Simulation summary

Pd2Au2Bi, (100) film, about 14 Å thick (on the ordered crystal's own axes), with Pt for the outermost Au / LDA (remark: doubtful: the cells may differ in a second way, such as a distortion that only some of them made, so their differences needn't come from the stated change) / N(E) within ~0.2 eV of E_F: 0.586 states/eV per atom
Al2PAs, (110) film, thickness ≈ 8 Å, Sb substituted for the outermost As / WC / CBM depth below vacuum: 4.36 eV
Au3Ni4 (I4/mmm) / PBEsol+SOC / N(E) within ~0.2 eV of E_F: 1.186 states/eV per atom / largest single-site spin moment (m_max): 0.499 Bohr magnetons / maximum on-site orbital magnetic moment (absolute value): 0.053 Bohr magnetons
Al5NiSc3(10-10) (P-62m), film 17.3 angstroms in thickness / LDA / N(E) within ~0.2 eV of E_F: 0.600 states/eV per atom
Pd3Mo2(001) (I4/mmm), film 9.9 angstroms in thickness / LDA / calculated band gap: 0.00 eV
SrH2S2 (P-3m1), sheet, 2 layers / r2SCAN+D4 / CBM depth below vacuum: 1.23 eV
Cu6ScSi2 (P4/mmm) / optB88-vdW / N(E) within ~0.4 eV of E_F: 0.342 states/eV per atom
LaVOSe2 (C2/m), (010) surface, 7.8 Å film / PBEsol / net magnetization: 0.40 Bohr magnetons per atom
Ti3Zr3GeSi2 (P31m), neutral titanium vacancy, vs. pure elements, 27 atoms/cell / HSE06 (remark: doubtful: it includes the strain energy of another functional's geometry) / formation enthalpy: 3.06 eV
AlGa6BAs8 (Pm), neutral arsenic-on-aluminum antisite, vs. pure elements, 64 atoms/cell / HSE06 (remark: doubtful: it includes the strain energy of another functional's geometry) / formation enthalpy: 3.20 eV
Pd5Pt2(001) (C2/m), film 12.2 angstroms in thickness / BEEF-vdW / WF: 5.09 eV
CrNb2TaN2 (P4/nmm), nickel on the chromium site, 1 out of 8 / r2SCAN+rVV10 / N(E) within ~0.4 eV of E_F: 0.546 states/eV per atom
WHf2Si3C6 (P3m1) / r2SCAN / N(E) within ~0.4 eV of E_F: 0.187 states/eV per atom
V5Te4 (I4/m) / r2SCAN (remark: doubtful) / N(E) within ~0.4 eV of E_F: 0.294 states/eV per atom / degree of spin polarisation around E_F: 36.04 % / largest single-site spin moment (m_max): 2.416 Bohr magnetons
AlFeRu2 (R-3m) / HSE06 / N(E) within ~0.4 eV of E_F: 0.430 states/eV per atom / largest single-site spin moment (m_max): 3.510 Bohr magnetons
CoLaC (P21/c) / HSE12s+SOC (remark: doubtful) / calculated band gap: 0.27 eV